Relaxed structures from a DFT study of Mg on Ga's site at the P core of the 30° Shockley partial in GaP (F-43m)

They can include metastable forms and reference structures, such as a clean host or a free molecule. Learned potentials proposed many of the starting structures, and made any amorphous part.

The defect in the dipole's cell (Ga287MgP288, charge +1), relaxed in r2SCAN:
576
Lattice="20.6184 -18.908 0.9328 19.5518 18.908 -0.8187 0 0 15.4207" pbc="T T T"
P 12.014 9.04 -0.348
Ga 27.618 9.833 -0.268
P 16.525 5.886 -0.182
Ga 25.428 6.682 -0.186
P 18.734 9.029 -0.16
P 25.407 9.033 -0.194
Ga 14.257 9.817 -0.233
P 14.283 12.189 -0.211
P 21.065 2.741 -0.063
Ga 23.273 3.534 -0.082
P 23.218 5.89 -0.139
Ga 18.753 6.667 -0.145
Ga 20.96 9.812 -0.149
P 20.965 12.172 -0.117
Ga 16.527 12.966 -0.135
Ga 23.186 12.958 -0.139
P 16.587 15.332 -0.056
P 23.207 15.315 -0.066
Ga 18.833 16.132 -0.024
Ga 14.592 0.36 0.066
Ga 21.18 0.384 0.053
Ga 25.827 -2.756 0.245
P 12.474 -0.513 0.184
Ga 12.514 -2.826 0.315
P 28.166 -6.676 0.391
P 30.423 -3.462 0.404
Ga 10.315 -6.051 0.464
Ga 30.405 -5.86 0.485
P 10.35 -3.747 0.488
P 8.068 -6.741 0.579
Ga 5.861 -2.79 0.699
Ga 32.693 -2.74 0.803
P 5.866 -0.418 0.865
Ga 3.733 0.424 0.947
P 39.624 -0.406 1.049
Ga 37.425 0.403 1.097
P 32.901 -0.375 1.17
P 4.053 2.771 1.154
Ga 6.332 3.533 1.213
P 6.383 5.899 1.317
Ga 33.193 3.636 1.426
P 33.208 5.972 1.471
Ga 8.638 6.66 1.492
P 10.974 2.67 1.587
P 30.974 2.916 1.627
P 13.154 5.877 1.646
Ga 28.751 6.739 1.621
P 28.744 9.077 1.639
Ga 10.892 9.844 1.555
P 9.183 -0.624 1.702
Ga 13.198 3.506 1.706
P 26.555 5.911 1.734
Ga 15.39 6.665 1.729
P 15.381 9.033 1.708
Ga 24.293 9.813 1.743
P 17.717 2.741 1.832
Ga 26.592 3.558 1.792
P 19.879 5.886 1.792
Ga 22.098 6.671 1.788
P 22.075 9.028 1.776
Ga 17.615 9.814 1.764
P 17.632 12.179 1.796
P 24.29 12.166 1.771
Ga 19.864 12.965 1.819
P 24.399 2.748 1.85
Ga 19.935 3.528 1.85
P 19.912 15.328 1.897
Ga 22.141 16.128 1.887
P 15.671 -0.405 2.036
P 22.328 -0.405 1.984
P 28.925 -0.395 1.97
Ga 11.306 0.334 1.989
Ga 17.87 0.387 1.998
Ga 24.528 0.393 1.961
Ga 30.979 0.64 2.02
P 18.011 -16.141 2.107
Ga 20.241 -15.342 2.08
P 20.238 -3.545 2.109
Ga 15.782 -2.761 2.138
Ga 22.457 -2.762 2.116
P 20.299 -12.982 2.158
Ga 15.878 -12.169 2.215
Ga 22.535 -12.198 2.17
P 15.874 -9.821 2.242
P 22.553 -9.836 2.2
Ga 24.79 -9.058 2.245
Ga 18.096 -9.039 2.2
P 18.072 -6.685 2.186
P 24.781 -6.691 2.222
Ga 20.294 -5.902 2.173
P 13.591 -3.596 2.246
P 26.979 -3.537 2.211
Ga 13.624 -5.938 2.276
Ga 27.016 -5.907 2.293
Ga 9.189 -2.906 2.346
Ga 29.215 -2.744 2.269
P 29.275 -9.865 2.391
Ga 11.42 -9.069 2.375
P 11.408 -6.729 2.408
P 31.532 -6.677 2.445
Ga 6.953 -5.965 2.521
Ga 33.784 -5.928 2.641
P 6.967 -3.62 2.575
P 33.837 -3.557 2.716
Ga 7.196 0.373 2.666
Ga 36.104 -2.784 2.812
P 2.705 -0.41 2.874
Ga 0.517 0.404 2.914
P 36.323 -0.419 3.011
Ga 34.153 0.403 3.075
P 7.49 2.701 3.133
P 34.259 2.774 3.309
Ga 9.781 3.425 3.445
P 9.771 5.824 3.444
Ga 32.102 6.735 3.422
P 29.863 6.022 3.545
Ga 12.009 6.647 3.549
P 12.012 9.033 3.507
Ga 29.856 3.707 3.556
Ga 14.254 9.814 3.624
Ga 27.63 9.838 3.585
P 14.277 12.188 3.648
P 14.344 2.731 3.685
P 27.712 2.773 3.716
Ga 16.578 3.519 3.74
P 16.522 5.883 3.674
P 23.225 5.893 3.715
Ga 18.752 6.667 3.711
Ga 25.436 6.69 3.667
P 18.736 9.03 3.695
P 25.415 9.043 3.661
Ga 20.963 9.817 3.706
P 20.976 12.179 3.736
Ga 16.52 12.963 3.725
Ga 23.201 12.969 3.714
P 21.073 2.743 3.789
Ga 23.279 3.537 3.772
P 16.573 15.328 3.809
P 23.251 15.332 3.785
Ga 18.815 16.126 3.837
P 19.021 -0.404 3.916
P 25.616 -0.406 3.923
Ga 14.476 0.379 3.924
Ga 21.219 0.388 3.905
Ga 27.789 0.409 3.877
P 21.328 -16.138 4.004
Ga 23.572 -15.342 4.019
Ga 19.121 -2.761 4.031
P 12.235 -0.428 4.04
Ga 16.925 -15.335 4.053
P 16.968 -12.977 4.126
P 23.64 -12.981 4.103
Ga 19.195 -12.19 4.094
P 19.204 -9.831 4.125
Ga 21.433 -9.048 4.124
P 21.416 -6.689 4.108
Ga 16.961 -5.907 4.118
Ga 23.645 -5.911 4.134
P 16.912 -3.553 4.06
P 23.593 -3.55 4.066
Ga 12.448 -2.778 4.143
Ga 25.817 -2.762 4.104
Ga 25.886 -12.207 4.165
P 25.914 -9.837 4.186
Ga 14.769 -9.054 4.187
P 14.75 -6.71 4.184
P 28.167 -6.674 4.246
P 12.55 -9.84 4.27
Ga 28.157 -9.056 4.291
Ga 10.267 -5.906 4.327
Ga 30.409 -5.865 4.339
P 30.434 -3.468 4.257
P 8.063 -6.721 4.435
P 10.23 -3.526 4.352
Ga 5.933 -2.795 4.547
Ga 32.715 -2.765 4.641
P 6.16 -0.427 4.659
Ga 3.925 0.395 4.76
P 39.567 -0.411 4.929
Ga 30.965 0.638 4.946
P 33.014 -0.41 4.986
Ga 37.379 0.406 4.981
P 4.085 2.758 4.997
Ga 6.35 3.525 5.056
P 6.393 5.894 5.159
Ga 33.203 3.632 5.26
P 33.211 5.968 5.329
Ga 8.646 6.649 5.335
P 30.989 2.9 5.432
Ga 10.893 9.844 5.409
P 10.939 2.666 5.481
P 13.147 5.867 5.508
Ga 28.75 6.745 5.497
P 28.745 9.083 5.501
Ga 13.191 3.493 5.582
Ga 26.589 3.562 5.635
P 19.883 5.888 5.645
P 26.553 5.915 5.591
Ga 15.388 6.659 5.586
Ga 22.101 6.673 5.641
P 15.38 9.028 5.562
P 22.076 9.029 5.63
Ga 17.616 9.811 5.619
Ga 24.295 9.813 5.598
P 17.636 12.176 5.648
P 24.289 12.165 5.631
P 17.728 2.744 5.686
P 24.397 2.75 5.708
Ga 19.945 3.53 5.704
Ga 19.869 12.966 5.67
P 19.921 15.329 5.743
Ga 22.152 16.134 5.728
P 15.684 -0.409 5.822
P 29.028 -0.363 5.785
Ga 17.883 0.388 5.811
Ga 24.518 0.394 5.841
Ga 20.231 -15.338 5.941
P 22.324 -0.406 5.856
P 18 -16.138 5.969
P 20.294 -12.979 6.016
Ga 22.528 -12.19 6.028
P 18.075 -6.687 6.048
Ga 20.296 -5.904 6.032
P 13.585 -3.574 6.049
P 20.241 -3.547 5.972
Ga 15.787 -2.765 5.973
Ga 22.459 -2.764 5.976
Ga 11.182 0.356 6.025
Ga 15.881 -12.174 6.071
P 15.878 -9.828 6.105
P 22.551 -9.829 6.056
Ga 24.789 -9.051 6.101
Ga 18.099 -9.042 6.06
P 24.785 -6.684 6.077
Ga 13.626 -5.926 6.106
Ga 27.02 -5.895 6.146
P 26.99 -3.524 6.063
Ga 29.228 -2.718 6.111
P 29.279 -9.872 6.238
Ga 11.423 -9.071 6.199
P 11.414 -6.73 6.203
P 31.53 -6.676 6.302
Ga 6.953 -5.969 6.387
Ga 9.164 -2.889 6.394
Ga 33.779 -5.922 6.502
P 6.952 -3.625 6.466
P 33.825 -3.547 6.587
Ga 36.089 -2.773 6.676
P 2.753 -0.402 6.661
Ga 0.554 0.404 6.722
Ga 7.082 0.405 6.698
P 36.25 -0.403 6.893
Ga 34.059 0.448 6.98
P 7.462 2.736 7.008
P 9.16 -0.596 7.064
P 34.239 2.798 7.174
Ga 9.766 3.456 7.334
P 9.763 5.845 7.303
Ga 32.095 6.745 7.277
Ga 29.872 3.618 7.398
P 29.878 5.964 7.395
Ga 12.008 6.656 7.407
P 12.014 9.039 7.36
Ga 27.621 9.836 7.442
P 14.375 2.737 7.542
P 16.532 5.894 7.53
Ga 25.431 6.685 7.524
P 25.411 9.037 7.517
Ga 14.258 9.816 7.478
P 14.284 12.188 7.499
P 21.069 2.743 7.647
P 27.705 2.783 7.567
Ga 16.596 3.534 7.594
Ga 23.276 3.537 7.628
P 23.22 5.892 7.571
Ga 18.76 6.673 7.566
P 18.738 9.033 7.551
Ga 20.964 9.816 7.561
P 20.969 12.176 7.592
Ga 16.527 12.966 7.576
Ga 23.191 12.962 7.571
P 23.214 15.32 7.642
Ga 27.873 0.441 7.692
P 16.587 15.331 7.654
Ga 18.833 16.131 7.687
P 21.339 -16.139 7.849
P 12.481 -0.445 7.814
P 18.986 -0.401 7.769
P 25.678 -0.396 7.768
Ga 14.637 0.391 7.753
Ga 21.191 0.386 7.761
Ga 16.918 -15.334 7.915
Ga 23.583 -15.345 7.862
P 23.644 -12.983 7.948
P 16.896 -3.547 7.913
P 23.602 -3.544 7.922
Ga 19.109 -2.758 7.884
P 16.967 -12.977 7.986
Ga 19.194 -12.189 7.954
Ga 25.89 -12.213 8.013
P 19.208 -9.831 7.983
P 25.916 -9.841 8.037
Ga 14.757 -9.046 8.038
Ga 21.436 -9.047 7.983
P 14.734 -6.697 8.032
P 21.421 -6.687 7.966
Ga 16.951 -5.902 7.973
Ga 23.65 -5.907 7.991
Ga 12.505 -2.808 7.991
Ga 25.827 -2.755 7.956
P 12.531 -9.816 8.128
Ga 28.156 -9.053 8.137
P 28.165 -6.671 8.097
P 30.423 -3.461 8.113
Ga 10.322 -6.05 8.173
Ga 30.405 -5.859 8.194
P 10.353 -3.738 8.187
P 8.074 -6.735 8.29
Ga 5.87 -2.788 8.41
Ga 32.693 -2.74 8.513
P 5.912 -0.412 8.553
Ga 3.764 0.423 8.645
P 39.624 -0.406 8.763
Ga 37.425 0.403 8.81
P 32.9 -0.375 8.881
P 4.059 2.773 8.86
Ga 6.334 3.54 8.928
P 6.384 5.907 9.021
Ga 33.193 3.636 9.137
P 33.208 5.972 9.183
Ga 8.635 6.68 9.185
P 9.233 -0.593 9.329
P 10.984 2.697 9.313
P 30.974 2.917 9.338
Ga 28.752 6.743 9.331
P 28.746 9.082 9.35
Ga 10.894 9.85 9.262
Ga 13.212 3.523 9.431
P 13.161 5.89 9.359
P 26.556 5.913 9.444
Ga 15.397 6.673 9.442
P 15.385 9.04 9.419
P 17.727 2.747 9.547
Ga 26.593 3.56 9.503
P 19.884 5.891 9.502
Ga 22.103 6.676 9.499
P 22.079 9.033 9.486
Ga 17.62 9.818 9.475
Ga 24.298 9.82 9.453
P 17.636 12.183 9.506
P 24.297 12.174 9.481
Ga 19.868 12.969 9.529
P 24.399 2.75 9.562
Ga 19.943 3.532 9.562
P 19.918 15.331 9.606
Ga 22.148 16.131 9.597
P 15.687 -0.401 9.722
P 22.328 -0.404 9.697
P 28.925 -0.394 9.681
Ga 11.349 0.365 9.678
Ga 17.882 0.391 9.693
Ga 24.529 0.394 9.673
Ga 30.978 0.641 9.73
P 18.011 -16.141 9.819
Ga 20.242 -15.342 9.791
P 20.239 -3.544 9.822
Ga 15.785 -2.758 9.84
Ga 22.458 -2.761 9.828
P 20.3 -12.982 9.87
Ga 15.878 -12.169 9.927
Ga 22.535 -12.198 9.883
P 22.554 -9.835 9.912
Ga 18.097 -9.038 9.912
P 18.073 -6.684 9.899
P 24.782 -6.69 9.933
Ga 20.295 -5.901 9.884
P 13.587 -3.577 9.927
P 26.979 -3.536 9.922
P 15.875 -9.821 9.955
Ga 24.79 -9.057 9.956
Ga 13.623 -5.924 9.97
Ga 27.016 -5.906 10.003
Ga 9.203 -2.875 10.043
Ga 29.215 -2.743 9.98
P 29.274 -9.85 10.088
Ga 11.42 -9.058 10.088
P 11.407 -6.713 10.123
P 31.532 -6.672 10.153
Ga 6.962 -5.953 10.232
P 6.983 -3.604 10.283
Ga 33.785 -5.925 10.35
P 33.838 -3.555 10.426
Ga 7.232 0.398 10.356
Ga 36.105 -2.783 10.523
P 2.728 -0.408 10.575
Ga 0.532 0.404 10.619
P 36.322 -0.418 10.721
Ga 34.152 0.403 10.785
P 7.506 2.724 10.837
P 34.26 2.774 11.02
P 9.763 5.882 11.13
Ga 32.101 6.74 11.132
Ga 9.787 3.505 11.156
P 12.017 9.048 11.215
Ga 29.856 3.709 11.266
P 29.863 6.024 11.255
Ga 12.013 6.667 11.26
Ga 14.258 9.824 11.335
Ga 27.633 9.847 11.295
P 14.352 2.741 11.398
P 27.712 2.774 11.427
P 16.528 5.891 11.386
P 23.227 5.895 11.426
Ga 18.756 6.673 11.421
Ga 25.438 6.694 11.378
P 18.74 9.035 11.405
P 25.417 9.047 11.371
Ga 20.966 9.821 11.416
P 14.28 12.195 11.358
P 20.979 12.183 11.446
Ga 16.523 12.967 11.435
Ga 23.205 12.973 11.425
P 21.073 2.745 11.502
Ga 16.578 3.528 11.452
Ga 23.279 3.538 11.483
P 16.576 15.331 11.518
P 23.258 15.337 11.494
Ga 18.818 16.128 11.546
P 19.009 -0.401 11.627
P 25.614 -0.407 11.636
Ga 14.493 0.38 11.604
Ga 21.211 0.389 11.616
Ga 27.788 0.409 11.588
P 21.332 -16.138 11.713
Ga 23.577 -15.343 11.729
Ga 19.115 -2.757 11.74
P 12.301 -0.417 11.664
Ga 16.925 -15.334 11.764
P 16.969 -12.976 11.838
P 23.643 -12.982 11.812
Ga 19.195 -12.188 11.806
P 19.205 -9.829 11.837
Ga 21.434 -9.048 11.836
P 21.415 -6.688 11.82
Ga 16.957 -5.901 11.827
Ga 23.645 -5.911 11.846
P 16.905 -3.547 11.769
P 23.592 -3.55 11.778
Ga 25.817 -2.762 11.816
Ga 12.459 -2.743 11.829
Ga 25.89 -12.207 11.876
P 25.916 -9.837 11.896
Ga 14.766 -9.043 11.894
P 14.743 -6.696 11.887
P 12.549 -9.834 11.98
Ga 28.159 -9.055 11.999
P 28.168 -6.673 11.956
Ga 10.264 -5.867 12.041
Ga 30.41 -5.864 12.049
P 30.434 -3.467 11.968
P 8.068 -6.711 12.146
P 10.229 -3.477 12.071
Ga 5.942 -2.787 12.258
Ga 32.715 -2.765 12.351
P 6.19 -0.421 12.361
Ga 3.945 0.395 12.466
P 39.574 -0.41 12.632
P 33.013 -0.41 12.697
Ga 37.384 0.406 12.688
Ga 30.964 0.638 12.659
P 4.089 2.758 12.706
Ga 6.354 3.521 12.77
P 6.397 5.893 12.868
Ga 33.204 3.633 12.97
P 33.211 5.97 13.038
Ga 8.648 6.659 13.047
P 10.906 2.771 13.118
P 30.989 2.901 13.142
Ga 10.894 9.848 13.12
P 13.157 5.889 13.214
Ga 28.749 6.747 13.206
P 28.744 9.085 13.211
Ga 13.153 3.516 13.272
Ga 26.588 3.562 13.345
P 26.553 5.915 13.301
Ga 15.391 6.672 13.296
P 15.385 9.038 13.273
P 22.074 9.027 13.34
Ga 17.62 9.817 13.329
Ga 24.292 9.81 13.308
P 24.284 12.161 13.342
P 17.722 2.743 13.398
P 24.396 2.749 13.42
Ga 19.938 3.528 13.416
P 19.881 5.886 13.356
Ga 22.099 6.671 13.351
P 17.639 12.18 13.358
Ga 19.871 12.969 13.38
Ga 22.154 16.136 13.438
P 15.664 -0.405 13.539
P 29.028 -0.364 13.496
Ga 17.863 0.386 13.527
P 19.923 15.331 13.453
P 22.316 -0.406 13.568
Ga 24.513 0.393 13.552
P 18.002 -16.138 13.678
Ga 20.234 -15.338 13.65
P 20.297 -12.979 13.726
Ga 22.531 -12.191 13.738
Ga 20.292 -5.902 13.742
P 20.235 -3.544 13.682
Ga 15.773 -2.758 13.683
Ga 22.454 -2.763 13.687
Mg 11.127 0.371 13.716
Ga 15.88 -12.169 13.781
P 15.874 -9.82 13.813
P 22.553 -9.83 13.766
Ga 24.791 -9.053 13.813
Ga 18.096 -9.037 13.77
P 18.07 -6.683 13.758
P 24.786 -6.686 13.788
Ga 13.62 -5.911 13.813
P 13.572 -3.563 13.756
P 26.991 -3.527 13.774
Ga 29.228 -2.719 13.822
Ga 11.42 -9.061 13.907
P 11.409 -6.719 13.91
Ga 27.022 -5.899 13.858
P 29.279 -9.864 13.95
P 31.531 -6.673 14.013
Ga 6.947 -5.972 14.098
Ga 9.144 -2.86 14.142
Ga 33.781 -5.92 14.212
P 6.944 -3.634 14.179
P 33.826 -3.545 14.297
Ga 36.091 -2.772 14.385
P 2.757 -0.401 14.366
Ga 0.557 0.404 14.428
Ga 7.058 0.382 14.445
P 36.252 -0.402 14.6
Ga 34.061 0.448 14.688
P 7.452 2.724 14.72
P 9.094 -0.607 14.893
P 34.24 2.799 14.883
Ga 9.759 3.466 15
P 9.756 5.855 15.021
Ga 32.094 6.746 14.985
Ga 29.872 3.618 15.108
P 29.877 5.964 15.104
Ga 12.005 6.655 15.114
P 14.347 2.718 15.237
P 27.705 2.782 15.277
Ga 16.568 3.522 15.299
Ga 27.872 0.441 15.401
P 18.972 -0.401 15.486
P 25.677 -0.397 15.477
P 21.341 -16.139 15.559
Ga 16.919 -15.333 15.624
Ga 23.585 -15.346 15.571
P 16.887 -3.543 15.624
P 23.601 -3.545 15.631
Ga 19.1 -2.757 15.595
P 16.967 -12.976 15.694
P 23.647 -12.985 15.658
Ga 19.194 -12.189 15.662
Ga 25.895 -12.217 15.724
P 19.207 -9.83 15.691
P 25.918 -9.844 15.749
Ga 14.754 -9.04 15.748
Ga 21.436 -9.047 15.692
P 14.727 -6.689 15.743
P 21.42 -6.687 15.675
Ga 16.945 -5.898 15.684
Ga 23.65 -5.907 15.7
P 12.529 -9.815 15.833
Ga 28.159 -9.06 15.855
